First-principles data

[r2SCAN on r2SCAN+rVV10 geometries] γ-InSe (R3m) doped with Si on 6.25% of the In sites (1.1×10²¹ cm⁻³), bulk layered crystal, periodic array of neutral dopants, site beside 3 Se and 1 In (in its layer's upper half, along z), at the undoped r2SCAN+rVV10 lattice, site symmetry 3m (remark: not checked against measurements; another form is close in energy, and other methods may prefer it): change from spin-orbit coupling in the Fermi level's depth in the band (undoped host with as many electrons in rigid bands) = -0.006 eV
[HSE06 on r2SCAN geometries] amorphous In-Zn-O with In:Zn = 2:1, O atom (bonded to 2 In and 2 Zn; 2.95 Å from the defect) at an O vacancy holding two H (charge +2; as one H on metal and a hydroxyl; the missing O was bonded to 4 In; nearest metals In at 1.9 Å, In at 2.4 Å, In at 2.5 Å, In at 2.9 Å and Zn at 3.5 Å) (remark: such values missed their lab check; a learned potential made the glass; the sign means little, as η is near 1): quadrupole coupling C_Q of ¹⁷O = 1.47 MHz
[DFT (r2SCAN)] a-C:H (36% H) containing one added W atom, charge 0, mean over cells (remark: the glass is a bond-switching model; an electronic state is unsure): Bader charge of W (at the transition state of migration) = 1.16 e, net spin moment (at the transition state of migration) = 3 μB, distance from W to its nearest atom (at the transition state of migration) = 1.91 Å, strain energy of the glass (at the transition state of migration) = 4.54 eV
[DFT (r2SCAN)] amorphous In-Zn-O with In:Zn = 1:5, Zn atom (bonded to 4 O; 3.59 Å from the defect) (the lower in shift of 2 such) at an O vacancy (charge +2; the missing O was bonded to 1 In and 3 Zn; nearest metals Zn at 2.4 Å, Zn at 2.5 Å, Zn at 2.7 Å, Zn at 3.1 Å and In at 3.1 Å) (remark: not checked against measurements; a learned potential made the glass; includes a lasting rearrangement of the glass; without the cell's charged background, about 0.2 eV higher per unit of positive charge; with the core hole its sign may differ): initial-state Zn 1s binding-energy shift (relative to its element's mean in the defect-free film) = 0.28 eV, initial-state Zn 1s binding-energy shift (relative to the same atom without the defect) = 0.17 eV
[r2SCAN with semicore states] amorphous oxide with a metal composition of In:Ga:Zn = 3:2:1, Zn atom (bonded to 5 O at 1.99 to 2.27 Å), defect-free, quenched sample 3 (remark: such values missed their lab check; a learned potential made the glass): quadrupole coupling C_Q of ⁶⁷Zn = 7.5 MHz
[r2SCAN ΔSCF on r2SCAN+rVV10 geometries] clean (100) surface of MgO, C atom (bonded to O and Co; one of 2 alike) of intact adsorbed CoCp(CO)2, coverage 0.71 per nm² (remark: its lab check passed, but had no case like this; less sure, as electrons probably drifted into a level that the hole pulls down): core-level C 1s binding energy (from the vacuum level of the adsorbate-free surface, calibrated to one measured line) = 292.50 eV
[HISS] O vacancy with added H near the interface of SiO2 on the polar faces of GaN, 1.4 Å into the amorphous SiO2 from interface 2, the N face, (000-1), of GaN against SiO2 (remark: one site in one model; shallow levels aren't counted; the passivant doesn't stay bonded at the defect; a nearby site is lower; a lower state of another sort isn't counted; includes a wider rearrangement of the stack): stable charge with the Fermi level at the VBM of GaN = 3 e, stable charge with the Fermi level at the CBM of GaN = 1 e
[PBEsol on r2SCAN geometries] Zr-site Nb in amorphous ZrB2, mean over sites (remark: not checked against measurements; a learned potential made the glass; sites were chosen for an easy hop of the host's atom): binding energy to a neighbouring Zr vacancy (positive if they attract) = -0.06 eV, barrier to hop into a neighbouring Zr vacancy = 2.03 eV, activation energy of the vacancy hop relative to Zr's own (barrier difference less binding) = 0.69 eV
[hybrid DFT (HSE06)] beta-Ga2O3 (space group C2/m), Au on Ga's site, charge +1, spin 1/2, on the Ga site with 6 O at a mean 2.00 Å, about C1 symmetry, nucleus: Au with 6 O at 1.99 to 2.25 Å, part of the defect and with the most spin (remark: transition-metal guests' couplings missed their lab check; the orbital term is left out, and may be large): principal ¹⁹⁷Au hyperfine value (smallest in size) = -38.9 MHz, principal ¹⁹⁷Au hyperfine value (middle in size) = -90.2 MHz, principal ¹⁹⁷Au hyperfine value (largest in size) = -95.5 MHz, core-polarization part of the isotropic ¹⁹⁷Au hyperfine coupling = -72.8 MHz
[HSE06 on r2SCAN geometries] GaAs (F-43m) with Tl replacing 3.12% of the Ga atoms (6.9×10²⁰ cm⁻³), periodic array of neutral dopants, at the undoped r2SCAN lattice, no spin-orbit coupling (remark: not checked against measurements): number of free carriers per dopant in the host's bands = 0.00, theoretical band gap of the undoped host = 1.304 eV, theoretical gap between the doped cell's filled and empty bands (at the sampled k-points) = 1.262 eV
[optB86b-vdW on r2SCAN geometries] Ta5N6 (space group P6_3/mcm), Ag interstitial (remark: not checked against measurements): solution energy (against bulk Ag) = 4.45 eV
[DFT (r2SCAN)] interstitial O near the a-SiO2/a-InGaZnO4 interface, 3.7 Å into the amorphous InGaZnO4 from interface 1, bonded to 1 O at charge +2, bonded to 2 Ga + 1 In at charge -2 (remark: one site in one model; a metastable level in HSE06; the glass itself may hold the carrier; includes a wider rearrangement of the stack; the defect moves or rebonds away from this site; its depth differs with its charge; the same calculation in HSE06 missed its lab check): transition level above valence band of amorphous InGaZnO4 (+1/0) = 0.26 eV
[PBEsol on rescaled r2SCAN geometries] TaAs (space group I4_1md), unsupported (001) film with a thickness of 1.17 nm, made, 8 atomic layers, unlike faces with the top one Ta-terminated, with 8.4 H atoms/nm² adsorbed in an ordered layer on the top face (remark: this method missed its lab check on elements' work functions): work function (mean of the top and bottom faces) = 5.18 eV
[HSE06 on r2SCAN geometries] amorphous oxide with a metal composition of In:Ga:Zn = 1:1:4, O atom (bonded to 1 In, 1 Ga and 2 Zn; 3.21 Å from the defect) at interstitial H (charge -1; as H on metal; nearest metals Zn at 1.6 Å, Zn at 1.7 Å, In at 2.9 Å, In at 2.9 Å and Zn at 3.0 Å) (remark: such values missed their lab check; a learned potential made the glass; usually not the lowest form at this charge): quadrupole coupling C_Q of ¹⁷O = 2.04 MHz
[r2SCAN+rVV10] orthorhombic (Pca2_1) Hf0.5Zr0.5O2(001) ferroelectric capacitor with N-terminated TiN(111) electrodes at zero bias, 8 cation planes thick, ordered alloy, rock-salt TiN strained to fit the film, abrupt single-domain model, polarization counted from cubic fluorite, at the interface that the polarization points away from (remark: not checked against measurements; an electrode reconstructed): areal density of contacts from the film's Zr to the electrode's Ti = 6.3 per nm², shortest length of contacts from the film's Zr to the electrode's Ti = 3.30 Å, mean length of contacts from the film's Zr to the electrode's Ti = 3.71 Å
[transition-state theory on r2SCAN+rVV10] vitreous GeSe, reaction Ge-Se + H2 → Ge-H + H-Se of one molecule with one Ge-Se bond, at one 2.53 Å bond picked for a low transition state, with the attacked Ge bonded to 2 Se and 1 Ge, and the leaving Se to 2 Ge at an angle of 99° to the bond (remark: not checked against measurements; a learned potential made the glass; the highest of 2 saddles; a higher saddle may lie on the way; no tunnelling or back reaction): log10 of the prefactor in s⁻¹ (including the zero-point term, 900 °C) = 11.5
[r2SCAN with semicore states] amorphous In-Ga-O with In:Ga = 3:1, O atom (bonded to 2 In and 1 Ga at 1.87 to 2.24 Å), defect-free, quenched sample 6 (remark: such values missed their lab check; a learned potential made the glass): quadrupole coupling C_Q of ¹⁷O = 4.13 MHz
[PBEsol ΔSCF on r2SCAN+rVV10 geometries] adsorbate-free W (110) facet, C atom (in C5H4; bonded to 2 C, and to 2 W of the surface) of the adsorbed product of the step C5H5* → C5H4* + H* (earlier: Cp is adsorbed alone), coverage 0.88 per nm² (remark: not checked against measurements; the product may have lower forms): core-level C 1s binding-energy shift (relative to C bonded to H and 2 C in gaseous CpH, C-C 1.35 to 1.46 Å, after adding the adsorbate-free surface's work function) = -1.27 eV
[DFT (r2SCAN)] F on O's site in amorphous In-Ga-Zn oxide (In:Ga:Zn = 1:3:2), mean over sites (remark: a learned potential made the glass; not checked against measurements; a lower hop is often missed; one hop doesn't show how mobile it is; the sites that gave a value needn't be typical): lowest single-hop barrier (charge +1, F moves to another place) = 1.62 eV
[optB86b-vdW] α-In2Se3-prototype Al2Se3 bilayer (top layer fourfold side up, bottom layer fourfold side down) sliding from AbBcA BaCcB to AbBcA CbAaC, sites lettered from the bottom, anions in capitals (remark: the same calculation in r2SCAN+rVV10 missed its lab check; sensitive to the choice of valence shells): width of a shear domain wall (Frenkel-Kontorova model) = 4.52 nm
[r2SCAN+rVV10] one H2 molecule on free-standing monolayer h-BN with a triangular 16-atom hole (ten B and six N) whose 12 rim atoms are replaced by O, the relaxed defect's two sides differ, and one is called the upper, in its physisorption well on the upper side: H-H bond length in the molecule = 0.744 Å, largest displacement of an atom of the sheet = 0.04 Å, net spin moment = 0.00 μB
[PBEsol ΔSCF on r2SCAN+rVV10 geometries] clean (-111)-oriented monoclinic ZrO2 surface, Cl atom (bonded to Si) of intact adsorbed SiH2Cl2, coverage 0.75 per nm² (remark: its lab check passed, but had no case like this; at best metastable, as a reacted form is lower): core-level Cl 2p3/2 binding energy (from the vacuum level of the adsorbate-free surface, calibrated to one measured line) = 203.39 eV
[rev-vdW-DF2] BH2F(a) → BHF(a) + H(a) on the Rh(100) facet (remark: not checked against measurements): reaction energy (each species adsorbed separately) = -1.42 eV
[RPBE on rescaled PBEsol geometries] TiN (space group Fm-3m), B step (close-packed, with a triangular microfacet) on the Ti-ended (111) surface, unreconstructed, one layer high, from the vicinal (221) surface with terraces 8.6 Å wide, lowest-energy edge termination in PBEsol at midway chemical potentials, whose least coordinated atom is Ti with 3 neighbours, with 0.67 more N atoms per period than the crystal and its terraces would have (remark: the same calculation in r2SCAN+rVV10 missed its lab check; the unreconstructed terrace may be unstable against steps): step formation energy per period (chemical potentials midway between the pure elements' limits) = -538 meV, step formation energy per length (chemical potentials midway between the pure elements' limits) = -177.9 meV/Å, step formation energy per period (Ti-rich, at pure Ti's chemical potential) = 485 meV, step formation energy per period (N-rich, at pure N's chemical potential) = -1561 meV
[LAK on r2SCAN geometries] AlSb (F-43m) at 6.25% Ge occupancy of the Sb site (1.1×10²¹ Ge atoms per cm³), periodic array of neutral dopants, at the undoped r2SCAN+rVV10 lattice, no spin-orbit coupling (remark: not checked against measurements): dopant scattering potential for holes (rms matrix element times cell volume, between states 0.72 Å⁻¹ apart and 0.22 eV from the band edge) = 49 eV Å³
[RPBE//rev-vdW-DF2] reaction Al(C2H5)(Cp)* → Al(C2H5)* + (Cp)* on Al/Cu-terminated η2-CuAl(001) (axes b < c < a) (remark: this method puts whole depositions too far uphill): reaction energy (each species adsorbed separately) = -0.63 eV
[rev-vdW-DF2] Ti(CH3)Cl on Al-terminated Al3Ti(110) with 5.7 preadsorbed Al(CH3) per nm², 1.4 nm² cell (remark: the layer has a lower arrangement that the search missed; the search may have missed a lower arrangement of the layer): net Bader charge on the adsorbate = -0.33 e, work function change on adsorption = -0.06 eV, highest harmonic wavenumber of the adsorbate = 3029 cm-1
[rev-vdW-DF2] Al/Ru-terminated RuAl(110) with S in a subsurface interstitial position, 1.3 S atoms/nm², most stable site up to 2.15 Å deep (remark: metastable, as a structure with a displaced host atom lies over 1 eV lower): largest displacement of a host atom = 0.61 Å, strain energy of the host lattice = 3.31 eV
[PW6B95-D3(BJ)//ωB97X-D3(BJ)] gas-phase PH3 activation by RhCl(CO)2 through oxidative addition to yield RhH(PH2)Cl(CO)2 (remark: the same calculation in ωB97M-V missed its lab check on transition metals' reaction enthalpies; a species has a lower, rearranged form; the bond is only partly broken in the product): reaction enthalpy at 298 K = -44.2 kJ/mol
[LAK on r2SCAN geometries] Zn2SnO4 (P4122) with Mo on 6.25% of the Zn sites (1.5×10²¹ cm⁻³), periodic array of neutral dopants, site beside 6 O, at the undoped r2SCAN lattice, no spin-orbit coupling (remark: not checked against measurements): Fermi level above the conduction band edge (undoped host with as many electrons in jellium) = 1.366 eV
[DD-r2SCAN] 4H-SiC, Si vacancy paired with As substituting for Si, in its lowest form at each charge (remark: not checked against measurements): lowest principal value of the elastic dipole (positive if it expands the crystal) (charge -3, Fermi level at the valence band top) = 7.1 eV, middle principal value of the elastic dipole (positive if it expands the crystal) (charge -3, Fermi level at the valence band top) = 7.9 eV, highest principal value of the elastic dipole (positive if it expands the crystal) (charge -3, Fermi level at the valence band top) = 16.8 eV
[r2SCAN+rVV10] Si(100)-2×1 slab with the dangling bond of every dimer atom saturated by one H, reaction Si-H* + LaCp3 → Si-La(C5H5)2* + CpH (ligand exchange on a hydrogen-ended surface), 1.18 nm² cell (remark: not checked against measurements): adsorption energy before reaction (negative if bound) = -0.75 eV, reaction energy (from the separated reactants to the separated products) = 1.05 eV, reaction energy (from the separated reactants to the separated products, at the best site found) = 0.79 eV, reaction energy (from the separated reactants to the adsorbed products, before desorption) = 0.28 eV, desorption energy of the gaseous product = 0.77 eV